Calculated properties

GGA-PBE predicts that LaBr2Cl in Pm (remark: doubtful: it includes the strain energy of another functional's geometry) has an energy of mixing from LaCl3 and LaBr3 in the P63/m structure of 4.536 meV/atom.